Calculated properties

r2SCAN gives InPt2S3 (P-3m1, no. 164) an average Bader charge of Pt of 0.17 e, an average Bader charge of In of 0.91 e and an average Bader charge of S of -0.42 e.
r2SCAN gives Sn-119 Moessbauer spectrometry of SnZn4Ag3Ba2 (P-4m2, no. 115) a chemical isomer shift of tin relative to SnO2 or CaSnO3 of 2.01 mm/s, a tin quadrupole splitting Δ of 1.05 mm/s, a V_zz(Sn) of -12.7 ×10²¹ V/m² and a η of the EFG at Sn of 0.00.
r2SCAN+rVV10 gives C11H11ClN5O7Re (P-1) a cell volume per atom of 11.1 Å³/atom.
r2SCAN+U gives PuLiNaCl6 (P-31c, no. 163) a magnitude of m_s(Pu) with SOC of 3.68 Bohr magnetons and a spin contribution to the total magnetic moment with SOC of 3.86 μB per formula unit.
HSE06 gives MnCeLi2Cl8 (P2/m, no. 10) a maximum magnitude of the atomic-sphere moment μ(Mn) of 4.41 Bohr magnetons.
r2SCAN predicts that Fe2ScB2C (I4/mmm, no. 139) has an incompressibility of 178 GPa.
r2SCAN predicts that Ga2MgLa3 (P4/mmm, no. 123) has a wavelength of the reflectance dip of 600 nm and a reflectance at the dip of 57 %.
r2SCAN gives the 119Sn Mössbauer spectrum of Ba8Sn2P (C2/m) a chemical isomer shift of tin relative to SnO2 or CaSnO3 of 1.93 mm/s, a tin quadrupole splitting Δ of -0.79 mm/s, a V_zz(Sn) of 8.83 ×10²¹ V/m² and a η of the EFG at Sn of 0.68.
r2SCAN gives VGaO4 (I-4, no. 82) an elastic constant C11 of 31.9 GPa, an elastic constant C12 of -15.8 GPa, an elastic constant C13 of 6.5 GPa, an elastic constant C33 of 39.2 GPa, an elastic constant C44 of 5.2 GPa and an elastic constant C66 of 12.9 GPa.
r2SCAN predicts that AlGaCu6Ba2 (R-3m, no. 166) has an unscreened Drude ħω_p of 3.39 eV, a lowest plasmon energy of 10.39 eV, a −Re(ε)/Im(ε) at a wavelength of 633 nm of 0.80, an α_s (opaque sample) of 35 %, a visible light transmittance of a 10 nm film of 38 % and a spectral width of the indefinite-permittivity range of 0.00 eV.
r2SCAN predicts that Hf2Ru5InB2 (P4/mbm) has a Ru–B nearest-neighbor distance of 2.18 angstrom, a Hf–B nearest-neighbor distance of 2.70 angstrom and a Ru–In nearest-neighbor distance of 2.70 angstrom.
r2SCAN gives CrAg3O4F (P-43m, no. 215) a shear modulus μ of 6.3 GPa, a Young modulus of 18.3 GPa, a Poisson ratio (ν) of 0.46, a D_calc of 5.97 g/cm³, a bulk modulus of elasticity of 76.4 GPa and a universal anisotropy factor A_U of 0.43.